First-principles data

Calculations on a surface Rh atom (bonded to H and 9 Rh, and to Si of the adsorbate; 0.1 Å above the adsorbate-free surface's top heavy atom; one of 2 alike) beside reacted SiH3 (split into SiH (on Rh) and 2 × H (on Rh)) on clean Rh(111) (coverage 1.01 per nm²) with PBEsol ΔSCF on r2SCAN+rVV10 geometries (remark: its lab check passed, but had no case like this; other products may be lower) yield a BE(Rh 3d5/2) relative to the Fermi edge with single-line experimental calibration of 306.98 eV and a Rh 3d5/2 CLS relative to the substrate component of -0.24 eV.